crystal; space group; system; theory; remark; VBM depth below vacuum [eV]
NaGaSi; P63/mmc; (11-20) surface, 8.2 Å film; vdW-DF3-opt2; -; 4.20
VMo2Se6; Cm, No. 8; two-dimensional crystal, 1 layer; BEEF-vdW; -; 5.64
BeCa2N2; I4/mmm, No. 139; (100) face, 7.0 Å film; TASK; -; 1.10
Sr2PbO4-type Mn2GeO4; -; (010) face, 4.6 Å film; HSE06 hybrid DFT; not the ground state; 4.73
Ag2TeO3; P2_1/c, No. 14; (001) face, 7.2 Å film; r2SCAN meta-GGA; -; 4.94
Sn3Ba2O8; C2/m, No. 12; (110) face, 5.7 Å film; HSE06 hybrid DFT; -; 5.81
MnScCsBr6; P312, No. 149; (11-20) face, 3.4 Å film; DFT (PBEsol); -; 5.52
Bi2Sb2Ga2Te9; C2/m; sheet, 2 layers; HISS; doubtful: this k-mesh is coarse for a metal; 5.24
GaHgSbTe; R3m, No. 160; (11-20) face, 11.1 Å film; r2SCAN+D3(BJ); -; 4.94
SnHfO4; -; (001) surface slab, about 10 Å thick (on the ordered crystal's own axes), with Se for the outermost O; rev-vdW-DF2; -; 6.55
TiCl2; R3m, No. 160; two-dimensional crystal, 1 layer; r2SCAN+D3(BJ); -; 4.37
ordered InSe0.75S0.25; Pm, No. 6; two-dimensional crystal, 1 layer; HSE12; doubtful; 6.67
Ga5PAs4; I-4m2; (100) surface, 6.0 Å film; WC; -; 5.07
SnPbMgSe3; P3m1, No. 156; (11-20) face, 4.1 Å film; revTPSS; -; 5.09
Zr2SSe3; Pmn21; sheet, 1 layer; rVV10; -; 5.84
CsNaHgTe2; I-4m2; (100) surface, 11.9 Å film; HISS+SOC; -; 4.68